DFT results

- amorphous In-Ga-Zn-O (In:Ga:Zn = 10:1:1), O atom (bonded to 3 In; 2.87 Å from the defect) at interstitial H (charge -1; as H on metal; nearest metals In at 1.9 Å, In at 2.2 Å, In at 2.5 Å, In at 3.4 Å and In at 3.6 Å): r2SCAN (remark: not checked against measurements; a learned potential made the glass; usually not the lowest form at this charge; includes a lasting rearrangement of the glass; without the cell's charged background, about 0.2 eV higher per unit of positive charge; with the core hole its sign may differ) O 1s binding energy shift without final-state effects, relative to the O average in the defect-free film -0.07 eV, ΔE_B(O 1s, initial state) with respect to the same site in the defect-free cell -0.09 eV
- reaction CO2* → CO* + O* on Al/Ni-terminated NiAl(110) precovered with 8.5 CO per nm², supercell area of 0.94 nm²: r2SCAN+rVV10//rev-vdW-DF2 (remark: not checked against measurements; the surface itself rearranges) surface reaction energy ΔE, each adsorbate in its own cell -0.44 eV
- pentatungsten trisilicide (W₅Si₃) in #140, interstitial oxygen: r2SCAN defect relaxation volume (192-site supercell) 8.7 Å3, distance from the point-defect atom to the closest silicon atom 1.73 Å, Bader charge of the O defect atom -1.44 e
- Zr₅CSb₃ in #193, geometry optimized at the r²SCAN level: r2SCAN + spin-orbit coupling a-axis ρ₀λ figure of merit in the constant-mean-free-path approximation 37.2 ×10⁻¹⁶ Ω m², c-axis ρ₀λ figure of merit in the constant-mean-free-path approximation 19.0 ×10⁻¹⁶ Ω m², ρλ product (constant mean free path, from the direction-averaged conductivity) 28.2 ×10⁻¹⁶ Ω m²
- amorphous Si3N4 with 4.3 NH2 and 4.3 NH per nm², reaction N-H* + MoCl5 → N-MoCl4* + HCl at a full inhibitor layer of pinacolborane (bound by HBpin + H* → BC6H12O2* + H2; 1.7 per nm²), less one molecule per cell,, 1.16 nm² cell: optB88-vdW//r2SCAN+rVV10 (remark: not checked against measurements; its edge-sharing tetrahedra may be unusually reactive; one patch of a glass that a learned potential made; the slab has a lower form) E_TS relative to the separated reactants -1.17 eV, activation barrier relative to the adsorbed state 0.59 eV, change in transition-state energy due to the inhibitor (inhibited − uninhibited, most favorable site on each) -0.15 eV, E(adsorbed products) − E(separated reactants) -1.28 eV, ΔE_r for non-interacting reactants going to non-interacting products -0.89 eV
- monoclinic hafnium dioxide, bromine at the oxygen position, lowest formation energy configuration for each q: HSE06 (remark: not checked against measurements) relaxation volume (charge state +1, electron reservoir at the VBM) 7.1 Å3, relaxation volume in charge state +1 with the Fermi level at the conduction band minimum 7.2 Å3, slope of defect formation energy vs. (001) biaxial tensile strain, charge state +1, Fermi level at VBM -295 meV/%, rate of change of formation energy with axial tensile strain, stress applied along [100] only, charge +1, electron chemical potential at the valence band maximum -1 meV/%
- asymmetric 48.2° grain boundary (5 -7 1)/(-1 -1 1) (Σ15) in bcc Mo: r2SCAN maximum interstitial hole radius, hole centre to nearest atom centre 2.24 Å
- germanium (Ge) in #227, Cu substituting for Ge at the 30° Shockley partial, Burgers vector 1/6⟨112⟩, line along ⟨110⟩, glide plane (111), core structure: glide set, with its core atoms paired along the line, one defect per 16.1 Å of line: r2SCAN (remark: this method missed its lab check in Si) dislocation binding energy for a Fermi level 0.09 eV above the valence band maximum, positive if attractive 0.99 eV, dislocation binding energy for a Fermi level 0.23 eV above the valence band maximum, positive if attractive 0.99 eV
- gas-phase ligand exchange Pt(MeCp)(CH3)3 + AlH(CH3)2 → PtH(MeCp)(CH3)2 + Al(CH3)3: PBE0-D3(BJ)//ωB97X-D3(BJ) (remark: not checked against measurements) TS enthalpy at 298 K relative to separated reactants (singlet pathway, step 2 of 2) -3.3 kJ mol⁻¹
- H-passivated Si(100)-2×1 (one H on every dimer atom) after H-to-F exchange at an areal density of 6.8 nm⁻², recoil ejection of F from the surface, topmost F, bonded to 1 surface Si atom, initial velocity along the outward normal, 1.18 nm² supercell, T = 0 K: PBEsol on r2SCAN geometries (remark: the same calculation in r2SCAN missed its lab check on differences between elements' cohesive energies) E_removal (neutral F to infinite separation, unrelaxed) 6.09 eV
- gas-phase oxidative addition RhCp + H2O → RhHCp(OH): r2SCAN-D4//ωB97X-D3(BJ) (remark: the same calculation in ωB97M-V missed its lab check on activation energies) activation enthalpy at 298 K relative to the separated reactants on the singlet surface -13.4 kJ mol⁻¹
- 4H-carborundum in #186, interstitial oxygen adjacent to interstitial hydrogen, 4H polytype, charge +1, Cs symmetry, local vibrational mode: the 6th highest of 7, in a phonon gap: r2SCAN (remark: its lab check passed, but had no case like this) H→D isotope shift of the defect's harmonic vibrational frequency -19.2 1/cm, H/D wavenumber ratio in the harmonic approximation on deuteration of the defect 1.027, harmonic wavenumber shift Δν on substituting ¹⁸O for ¹⁶O at the defect's oxygen site -19.4 1/cm
- amorphous InGaZnO₄ surface with OH at an areal density of 6.9 nm⁻², C atom (in C5H8InO3; bonded to H and 2 C) of the adsorbed product of the step O-In(acac)2* + H2O → O-In(OH)(acac)* + Hacac (earlier: In(acac)3 binds at O-H and loses acac as Hacac), coverage 0.86 × 10¹⁴ cm⁻²: HSE06 ΔSCF on r2SCAN+rVV10 geometries (remark: not checked against measurements; one small patch, and a learned potential made the glass; the surface is metastable, as it has a lower form; the product may have lower forms) core-level C 1s binding-energy shift (relative to C bonded to H and 2 C in gaseous In(acac)3) -0.50 eV
- elemental ruthenium (Ru) in #194, Sn_Ru at the prismatic ⟨a⟩ edge dislocation, dislocation with 1/3⟨11-20⟩ Burgers vector on the (11̄00) slip plane, line sense along [0001], supercell length 8.5 Å per defect along the line: PBEsol Sn nearest-neighbour distance at the dislocation core 2.65 Å, Löwdin charge on Sn at the dislocation core -0.29 e, separation between the most favourable binding site and the centre of the dislocation core 1.6 Å, excess Voronoi volume of its most stable site in the clean dislocation core 21.2 %
- gaseous HfBr4⁺, doublet, cation of: hafnium tetrabromide: ωB97X-D3(BJ) minimum center–ligand bond length r(Hf–Br) 2.409 Å, max. central atom-ligand distance d(Hf-Br) 2.530 Å, smallest angle between two Hf–Br bonds at the same Hf atom 71 degrees, max. bond angle Br-Hf-Br 116 degrees
- sapphire (aluminium oxide), interstitial tungsten, charge +1, spin 1/2, about Ci symmetry, nucleus: Al with 6 O at 1.79 to 2.22 Å and 1 W at 2.28 Å, 2.28 Å from the atom with the most spin, mean of 2 alike: r2SCAN on HSE06 geometries (remark: the isotropic part lacks core polarization) ²⁷Al isotropic hyperfine coupling constant -23.6 MHz, axial hyperfine coupling constant b of ²⁷Al with A∥ = a + 2b 0.67 MHz
- La₂Pd₂In intermetallic in #127, geometry optimized at the r²SCAN level: HSE06 + Boltzmann transport with a constant mean free path (remark: the same calculation in r2SCAN missed its lab check; the mean Hall coefficient's sign depends on the scattering that is assumed) n_H(295 K) from the magnitude of the mean Hall coefficient 2.93 ×10²² cm⁻³, μ_H(295 K) per nm of mean free path 1.09 cm2/V·s
- gas-phase dissociative electron attachment e⁻ + WEtCl5 → WEtCl4 + Cl⁻: PBE0-D3(BJ)//ωB97X-D3(BJ) (remark: not checked against measurements) thermochemical onset at 0 K -1.54 eV
- amorphous In-Ga-Zn-O (In:Ga:Zn = 1:3:2), O atom (bonded to 1 In and 3 Zn; 3.24 Å from the defect) at interstitial H (charge -1; as a hydroxyl; nearest metals Ga at 2.4 Å, Zn at 2.6 Å, In at 3.0 Å, Ga at 3.1 Å and Zn at 3.3 Å): r2SCAN (remark: not checked against measurements; a learned potential made the glass; metals trap two of the electrons, and in HSE06 such forms are almost never as stable as charge +1; includes a lasting rearrangement of the glass; without the cell's charged background, about 0.2 eV higher per unit of positive charge; with the core hole its sign may differ) O 1s binding energy shift without final-state effects, relative to the O average in the defect-free film -0.33 eV, ΔE_B(O 1s, initial state) with respect to the same site in the defect-free cell -0.24 eV
- gas-phase reaction CH3C(CH3)O → CH3CO + CH3: r2SCAN-D4//PBE0-D3(BJ) ΔH_rxn at 298 K 326.3 kJ mol⁻¹
- reaction of HF with Si(OH)₃–OSi(OH)₃ (model compound for SiO₂) that cleaves the Si–O linkage in aqueous solution, 3 extra explicit H2O, [etchant] = 1 M, associative pathway: LC-ωPBE-D3(BJ)/SMD//B3LYP-D4 (remark: this method missed its lab check) relative Gibbs energy of the post-reaction complex (25 °C, separated reactants as zero) 3.9 kJ mol⁻¹
- perovskite SrTiO₃:Ba (4 Ba_Sr per 8 f.u.), one quasi-random cell, (001) film clamped to the lattice of LaNiO3, space group P42mc, pseudocubic axes a ≤ b: PBEsol (remark: not checked against measurements; functionals give different forms of the perovskite cell; for one orientation of the dopants; the cell is polar, so this may be a frozen ferroelectric's response; omits the quantum motion that keeps real SrTiO3 non-polar; includes local shifts around the defects) polarization estimated from nominal ionic charges 47.6 μC/cm²
- a-Zr₂Al₂O₇, reaction Zr-O + H2O → Zr-OH + H-O of one molecule with one Zr-O bond, at one 2.38 Å bond picked as typical, with the attacked Zr bonded to 7 O, and the leaving O to 1 Al and 3 Zr at angles of 87°, 90° and 129° to the bond, in the product: r2SCAN+rVV10 (remark: a learned potential made the glass; other bonds change too; the molecule splits at another bond first; the attacked bond doesn't fully break) distance of the departing oxygen atom from the attacked zirconium atom 2.33 Å, Zr–O distance (attacked atom to the molecule's O) 2.42 Å, separation of the migrating hydrogen from the molecule-derived oxygen 3.90 Å, distance between the leaving-group oxygen and the transferring hydrogen 0.98 Å
- bare Ge(001)-2×1 surface, neutral B atom on Ge's site, 1.28 nm² supercell: rev-vdW-DF2//r2SCAN+rVV10 (remark: r2SCAN+rVV10 missed its lab check) E_seg, 9th → 1st (outermost) layer (negative if favorable) 0.45 eV, E(layer 3, between dimer rows) − E(layer 9) 0.26 eV, segregation energy from the ninth to the third atomic layer (under a dimer row), negative if favourable 0.05 eV, ΔE(9→4) between dimer rows, negative when favorable 0.18 eV, ΔE(9→4) under a dimer row, negative when favorable -0.16 eV, ΔE_seg (L9 → L6), <0 favourable -0.01 eV
- the gas-phase dissociative electron attachment e⁻ + Si(O)H2 → Si(O)H⁻ + H: B2GP-PLYP-D3(BJ)//ωB97X-D3(BJ) (remark: not checked against measurements) thermochemical onset at 0 K 1.54 eV
- indium gallium oxide (amorphous, 1 In per 1 Ga), O atom (bonded to 1 In and 2 Ga; 3.28 Å from the defect) at an O vacancy holding one H (charge -1; as H on metal; the missing O was bonded to 1 In and 2 Ga; nearest metals In at 1.5 Å, Ga at 1.7 Å, Ga at 2.7 Å, Ga at 3.5 Å and In at 3.7 Å): LAK on r2SCAN geometries (remark: such values missed their lab check; a learned potential made the glass; metals trap two of the electrons, and in HSE06 such forms are almost never as stable as charge +1) ¹⁷O quadrupole coupling C_Q (eQV_zz/h) 4.82 MHz
- a-SiO₂ slab with 4.1 surface OH per nm², phenol adsorbed, cell footprint 1.45 nm², gas pressure set to 10 Pa: transition-state theory on r2SCAN+rVV10 (remark: not checked against measurements; one patch of a glass that a learned potential made; the reference surface relaxed to a lower form; the slab has a lower form) log10(equilibrium coverage) of the molecularly adsorbed species at 250 °C, as a fraction of sites and with reactions neglected -3.8
- gas-phase reaction Cu(thd)2 + H2 → CuH(thd) + Hthd, thd: 2,2,6,6-tetramethyl-3,5-heptanedionato: transition-state theory on r2SCAN-D4//PBE0-D3(BJ) (remark: not checked against measurements; the saddle lies below the separated products; oxidative addition wasn't searched) lg(k′/s⁻¹) at 200 °C and 100 Pa coreactant partial pressure, pseudo-first-order -8.5, lg(k′/s⁻¹) at 300 °C and 100 Pa coreactant partial pressure, pseudo-first-order -6.3, lg(k′/s⁻¹) at 400 °C and 100 Pa coreactant partial pressure, pseudo-first-order -4.7
- isolated neutral Ag–Ir atom pair, lowest-energy state found, with respect to the isolated atoms: scalar-relativistic MP2 (remark: not checked against measurements; lacks spin-orbit coupling, which matters here) interatomic potential at 1.8 Å 6.183 eV, interatomic potential at 2 Å 0.916 eV, interatomic potential at 2.2 Å -1.206 eV, interatomic potential at 2.4 Å -1.868 eV
- aqueous Sc(OH)₂(H₂O)-OSc(OH)₂(H₂O) + OH⁻ reaction (Sc–O cleavage, Sc₂O₃ cluster model), reactants plus 3 explicit H2O, etchant conc. 1 M, hydrolysis route: LC-ωPBE-D3(BJ)/SMD//B3LYP-D4 (remark: this method missed its lab check; the change with temperature is unreliable; the metal has fewer neighbors than in many solids, so may react far more easily than its film; the metal may hold too few waters; ωB97M-V's barriers on metals are below measured ones; forms with a further bridge, which can be much lower, were left out) common logarithm of the transition-state theory (TST) rate per bond per second in 1 molar etchant at 80 °C 4.9
- wurtzite AlN in P63mc, interstitial Al, charge +2, spin 1/2, about C3v symmetry, nucleus: N with 4 Al at 1.87 to 1.89 Å, 5.7 Å from the atom with the most spin, mean of 3 alike: PBEsol on HSE06 geometries (remark: this charge is never the stable one; rough, as it's sensitive to the k-mesh) ¹⁴N isotropic hyperfine coupling constant 5.69 MHz, axial part b of the ¹⁴N hyperfine interaction (A∥ = a_iso + 2b) 0.28 MHz
- clean TiC(100), reaction MoO2Cl2 → MoO2Cl* + Cl*, cell footprint 1.21 nm², gas pressure set to 10 Pa: transition-state theory on rev-vdW-DF2//r2SCAN+rVV10 (remark: this method missed its lab check on sticking probabilities; the product can fall back, so it assumes a further step that takes 1 s; the saddle may be that of another motion) log10 of the site-normalized net reaction rate in s⁻¹ at 150 °C, with competing channels neglected -9.8, log10 of the site-normalized net reaction rate in s⁻¹ at 250 °C, with competing channels neglected -7.6, log10 of the site-normalized net reaction rate in s⁻¹ at 350 °C, with competing channels neglected -6.2, log10 of the site-normalized net reaction rate in s⁻¹ at 450 °C, with competing channels neglected -5.1